According to the bands' velocities (r2SCAN, with PBEsol's spin-orbit correction), ZnHf3N [Cmcm, #63] has a plasma energy in r2SCAN, with any correction for spin-orbit coupling of 3.84 eV.